PBEsol on rescaled r2SCAN geometries gives a free-standing (0001) slab, 0.42 nm thick, of vanadium disilicide (space group P6₂22, hexagonal) (2-layer slab at 300 K, current in the [101̄0] direction) (remark: not checked against measurements) a ballistic electrical conductance per unit transverse length of 2.17 G₀/nm, a ballistic electrical conductance divided by cross-section area of 0.399 ×10¹⁵ S/m², a ratio of ballistic conductance per cross-sectional area to that of the bulk of 0.941, a σ/σ_bulk (same constant τ) of 1.36 and a proportion of the ballistic conductance G_bal in the spin channel with the higher transmission of 50 %.

ωB97M-V//r2SCAN+rVV10 predicts that methoxo(methyl)bis(methylcyclopentadienyl)hafnium adsorbed on a full inhibitor layer of trimethoxy(propyl)silane (bound by Si(nPr)(OMe)3 + H* → SiC5H13O2* + CH4O; 2.5 per nm²) on amorphous HfO₂ film surface with an areal OH density of 6.7/nm² (1.19 nm² of surface per supercell) (remark: not checked against measurements; one patch of a glass that a learned potential made) has an adsorption energy of the intact molecule, negative when bound of -0.98 eV.

harmonic transition-state theory on RPBE//rev-vdW-DF2 gives the loss of the acetylacetonate ligand from Al(N(CH₃)₂)(acac)* to give Al(N(CH₃)₂)* and acac* on Al/Ni-terminated NiAl(110) (acac: acetylacetonate) a log10(kf/s⁻¹) at 200 °C of -4.3, a log10(kf/s⁻¹) at 300 °C of -1.0, a log10(kf/s⁻¹) at 400 °C of 1.4 and a common logarithm of the rate constant of the back reaction in s⁻¹ per site, at 300 °C and unit coverages of 7.1.

HSE06 predicts that ZrRhGe (space group Pnma, orthorhombic) (r²SCAN geometry, b < a < c setting) has a mean Fermi velocity vF of 3.86 ×10⁵ m/s.

r2SCAN gives an In atom (bonded to 6 O; to 5 O without the defect; 3.11 Å from the defect) at interstitial H (charge -1; as a hydroxyl; nearest metals Zn at 2.5 Å, Ga at 2.5 Å, In at 2.7 Å, In at 2.8 Å and Ga at 3.0 Å) in amorphous In-Ga-Zn oxide (In:Ga:Zn = 3:2:1) (remark: such values missed their lab check, which had only other elements; a learned potential made the glass; metals trap two of the electrons, and in HSE06 such forms are almost never as stable as charge +1) a ¹¹⁵In NMR quadrupolar coupling parameter C_Q of -263 MHz and an asymmetry parameter η of the electric field gradient tensor of 0.57.

r2SCAN+rVV10 predicts that SiH₂Cl₂ on hydroxylated rutile SnO₂ (110) with 4.7 on-top OH and 4.7 bridging OH groups per nm² (undissociated, 0.78 molecules/nm²) (remark: not checked against measurements; depends on the slab's thickness) has an adsorption energy (negative if bound) of -0.44 eV.

B2GP-PLYP-D3(BJ)//ωB97X-D3(BJ) gives the gas-phase dissociation C3F8 → n-C3F7 + F (parent molecule: octafluoropropane) (remark: not checked against measurements) a dissociation energy at 0 K of 5.18 eV.

PBE0-D3(BJ)//ωB97X-D3(BJ) gives ion-pair production in the gas phase (e + TaOF₃ → TaF₃⁺ + O⁻ + e) (remark: not checked against measurements) a thermochemical threshold at 0 K of 14.63 eV.

ωB97M-V/SMD//B3LYP-D4 gives the eighth transition state in the aqueous oxidation of the Si-Sn bond of SiF3-SnH3 (a cluster model of SiGeSn) by HO2⁻ (3 further explicit waters, etchant at 1 mol/L, multistep oxidation; at this point: Sn-O forms, Si-Sn breaks and O-O breaks) a WBI of the Si–Sn bond to the leaving group of 0.57, an IAO charge on the central Si atom of 1.78 e and a leaving Sn atom charge (IAO) of 0.34 e.

r2SCAN gives the (314̄0)-plane 180° domain wall of wz-ZnSe (at +3% biaxial strain transverse to the polar axis, IDB* domain wall, kink-to-kink distance 3½ cells, step carried by the kinks already present) (remark: not checked against measurements) a wall energy of 114.4 mJ/m², a barrier to domain-wall propagation by one step, whole wall moving together of 51.3 mJ/m² and a ΔP between the adjacent domains of 108.8 μC cm⁻².

r2SCAN predicts that an O atom (neighbours Ga at 1.93 Å (which has 3 O), In at 2.18 Å (6 O), In at 2.18 Å (5 O), In at 2.23 Å (4 O); 2.77 Å from the defect) at an O vacancy holding one H (charge 0; as H on metal; the missing O was bonded to 2 In and 1 Ga; nearest metals Ga at 2.1 Å, Ga at 2.3 Å, In at 2.5 Å, In at 2.7 Å and In at 3.4 Å) in amorphous InGaZnO4 (remark: not checked against measurements; a learned potential made the glass; it may ionize in a larger cell; this form is never the stable one in HSE06) has a Fermi contact coupling A_iso of ¹⁷O of -82.0 MHz, a ¹⁷O HFC tensor principal value of least magnitude of -75.0 MHz, a ¹⁷O hyperfine principal value (intermediate in magnitude) of -75.0 MHz and a largest-magnitude principal component of the oxygen-17 hyperfine interaction of -95.0 MHz.

rev-vdW-DF2 on r2SCAN+rVV10 geometries predicts that the reaction Si-O + H2O → Si-OH + H-O of one molecule with one Si-O bond in non-crystalline Si₂N₂O (for the bond with the lowest-energy transition state found) (remark: barely checked against measurements; a learned potential made the glass; probably about 0.2 eV too low, to judge by coupled cluster on molecules; the attacked bond doesn't fully break) has a ΔE‡ relative to the molecule's lowest minimum beside the bond of 0.55 eV.

LDA predicts that Hf₀.₅Zr₀.₅O₂:La,Y (antipolar Pbca, La = 6.25% of cations, Y = 6.25% of cations, compensating V_O = 3.12% of O sites) (fully relaxed, single Hf₁₄Zr₁₄La₂Y₂O₆₂ SQS) (remark: not checked against measurements) has an energy difference from the polar Pca2_1 phase, E − E(Pca2_1) of 0.2 meV per formula unit.

PBEsol on rescaled r2SCAN geometries gives a free-standing (112) slab, 0.46 nm thick, of titanium trialuminide (space group I4/mmm, tetragonal) (D022 structure, 2 atomic layers) (remark: this method missed its lab check on elements' work functions) a work function of 4.24 eV.

r2SCAN+rVV10 gives the etch step (*O)3Si(OH) + H2O(g) + NH3(g) → (*O)2Si(OH)2 + *OH + NH3(g) (H2O breaking the Si-O back bond, with NH3 as the proton's relay) on hydroxylated (101) face of α-cristobalite (SiO₂) bearing 4.9 Q³ silanols per nm² (simulation box with 1.63 nm² in-plane area) an outward surface dipole change per cell from before to after the step, with any gas-phase product removed of -0.09 e Å.

HSE06 on r2SCAN+rVV10 geometries gives wurtzite GaN alloyed with Mg and Ti at 16.7% and 16.7% of the cation sites, respectively (zero stress, one Ga₃₂Mg₈Ti₈N₄₈ SQS supercell, coherent switching path through the planar layered-hexagonal structure) a theoretical bandgap (at the transition state) of 2.1 eV.